Relaxed structures from a DFT study of these cases:
- bulk polar (Pca21) Hf0.5Zr0.5O2; ordered alloy, stress-free
- bulk bcc Mo; stress-free
- a shorted capacitor of polar (Pca21) Hf0.5Zr0.5O2 (001) between Mo(110) electrodes; 8 cation planes thick, ordered alloy, bcc Mo strained to fit the film, abrupt single-domain model

They can include metastable forms, forms that only their symmetry keeps from distorting, and reference structures, such as a clean host or a free molecule. Many lattices were held, and may come from another functional. Learned potentials proposed many of the starting structures, and made any amorphous part.

A periodic stack of film and electrode (24 Hf, 55 Mo, 95 O and 24 Zr atoms), relaxed in r2SCAN+rVV10 with its third lattice vector free:
198
Lattice="5.2453 0 0 0.0046 15.1053 0 1.4784 2.5973 31.5898" pbc="T T T"
Hf 5.136 4.988 0.032
O 0.812 1.572 0.573
O 3.424 5.977 0.627
O 3.418 11.023 0.646
O 0.79 11.614 0.732
O 3.493 0.966 0.767
O 0.851 6.579 0.805
O 1.448 3.943 1.077
O 4.041 8.577 1.131
O 1.4 9.06 1.149
O 4.082 3.596 1.188
O 4.04 13.611 1.162
O 1.397 14.101 1.165
Hf 0.197 2.558 2.408
Zr 2.784 4.988 2.433
Zr 2.804 10.032 2.428
Hf 0.195 12.679 2.447
Hf 0.191 7.673 2.464
Zr 2.825 15 2.479
O 1.948 1.615 3.132
O 4.584 0.925 3.215
O 4.551 5.979 3.164
O 1.931 6.662 3.206
O 4.573 11.01 3.193
O 1.949 11.708 3.186
O 1.199 3.962 3.649
O 3.847 3.609 3.687
O 3.866 8.649 3.695
O 1.233 9.031 3.707
O 3.89 13.655 3.724
O 1.241 14.048 3.724
Zr 2.484 2.602 4.961
Hf 5.093 4.951 4.95
Zr 2.482 7.648 4.99
Hf 5.1 9.992 4.981
Zr 2.483 12.676 5.006
Hf 5.11 15.015 5
O 3.339 0.892 5.675
O 0.72 1.606 5.696
O 3.349 5.933 5.67
O 0.708 6.644 5.694
O 3.351 10.972 5.698
O 0.722 11.674 5.729
O 4.059 3.581 6.225
O 1.414 3.979 6.209
O 4.059 8.624 6.243
O 1.411 9.016 6.244
O 4.059 13.652 6.262
O 1.416 14.046 6.263
Hf 5.439 2.622 7.494
Zr 2.813 4.96 7.497
Hf 5.436 7.646 7.501
Zr 2.808 9.998 7.518
Hf 5.443 12.693 7.527
Zr 2.82 15.04 7.526
O 4.59 0.919 8.215
O 1.953 1.649 8.193
O 4.579 5.953 8.207
O 1.958 6.683 8.179
O 4.572 11.005 8.25
O 1.946 11.702 8.243
O 3.882 3.586 8.761
O 1.236 3.994 8.759
O 3.878 8.63 8.776
O 1.236 9.02 8.774
O 3.887 13.662 8.79
O 1.245 14.057 8.796
Zr 2.47 2.617 10.039
Hf 5.088 4.95 10.026
Zr 2.471 7.631 10.034
Hf 5.105 9.983 10.029
Hf 5.103 15.031 10.048
Zr 2.49 12.693 10.067
O 3.324 0.884 10.698
O 0.702 1.629 10.74
O 3.313 5.908 10.681
O 0.678 6.678 10.702
O 3.374 10.986 10.778
O 0.728 11.659 10.806
O 4.038 3.578 11.298
O 1.388 3.997 11.296
O 4.054 8.632 11.307
O 1.409 9.023 11.31
O 4.064 13.653 11.32
O 1.41 14.052 11.324
Hf 5.438 2.64 12.57
Zr 2.809 4.959 12.564
Hf 5.438 7.651 12.551
Zr 2.813 9.987 12.561
Hf 5.457 12.69 12.577
Zr 2.825 15.075 12.579
O 1.981 6.741 13.145
O 1.989 1.699 13.199
O 4.606 5.921 13.163
O 4.625 15.991 13.21
O 1.978 11.716 13.265
O 4.516 11.071 13.484
O 3.88 3.564 13.825
O 1.244 4.027 13.829
O 3.894 8.637 13.841
O 3.945 13.674 13.838
O 1.285 14.049 13.847
O 1.25 9.06 13.859
Hf 5.132 15.052 15.048
Zr 2.393 2.69 15.124
Hf 5.025 4.983 15.062
Zr 2.415 7.588 15.081
Hf 5.097 9.916 15.124
Zr 2.575 12.698 15.082
O 5.845 1.727 15.517
O 3.196 5.836 15.547
O 5.824 6.749 15.633
O 1.02 11.517 15.769
O 3.901 8.654 16.348
O 3.815 11.28 16.343
O 1.379 13.963 16.31
O 3.944 3.562 16.353
O 1.219 4.104 16.363
O 3.993 13.82 16.383
O 1.324 8.975 16.472
Hf 5.376 12.574 17.346
Hf 5.386 2.661 17.542
Zr 2.731 15.216 17.49
Hf 5.31 7.685 17.626
O 2.096 2.027 17.671
Zr 2.769 4.789 17.651
Zr 2.755 9.92 17.671
O 4.623 15.936 17.719
O 4.112 6.175 18.011
O 1.464 6.324 18.367
O 1.661 11.524 18.37
O 6.096 14.152 18.772
Mo 2.123 2.252 19.888
Mo 4.832 15.794 19.874
Mo 5.933 10.269 20.006
Mo 4.384 3.51 20.106
Mo 1.461 4.903 20.093
Mo 4.035 6.249 20.119
Mo 1.335 7.635 20.104
Mo 3.697 8.958 20.121
Mo 3.017 11.772 20.098
Mo 2.47 14.485 20.135
Mo 5.265 13.007 20.277
Mo 5.897 2.771 22.165
Mo 3.015 4.173 22.219
Mo 5.427 5.559 22.239
Mo 2.103 9.686 22.246
Mo 3.986 13.801 22.239
Mo 1.119 15.187 22.201
Mo 3.503 16.543 22.162
Mo 2.565 6.926 22.265
Mo 4.978 8.285 22.269
Mo 4.489 10.987 22.278
Mo 1.609 12.377 22.253
Mo 2.077 2.122 24.358
Mo 4.456 3.483 24.389
Mo 1.592 4.833 24.408
Mo 3.995 6.22 24.425
Mo 1.15 7.613 24.427
Mo 5.898 10.333 24.445
Mo 3.049 11.72 24.43
Mo 5.422 13.09 24.418
Mo 2.536 14.471 24.406
Mo 4.921 15.86 24.372
Mo 3.515 8.966 24.46
Mo 6.399 15.16 26.543
Mo 3.52 16.516 26.545
Mo 5.873 2.801 26.588
Mo 3.029 4.173 26.6
Mo 5.419 5.501 26.625
Mo 2.535 6.865 26.592
Mo 4.92 8.253 26.628
Mo 4.463 11.044 26.644
Mo 3.977 13.775 26.56
Mo 2.099 9.696 26.662
Mo 1.584 12.402 26.651
Mo 4.912 15.743 28.608
Mo 2.169 17.257 28.599
Mo 6.422 7.594 28.702
Mo 3.609 8.915 28.653
Mo 5.38 13.183 28.687
Mo 4.487 3.378 28.836
Mo 3.928 6.088 28.795
Mo 3.034 11.905 28.825
Mo 2.484 14.462 28.813
Mo 1.439 4.702 28.858
Mo 5.881 10.23 28.875
O 2.843 7.541 30.067
O 5.636 6.283 30.195
O 4.882 11.766 30.189
O 2.197 16.04 30.322
O 2.128 10.928 30.407
O 4.792 16.906 30.357
Zr 3.936 10.241 31.503
Hf 6.565 12.591 31.524
Zr 3.914 15.294 31.504
Hf 6.55 17.576 31.479
Zr 4.07 5.123 31.556
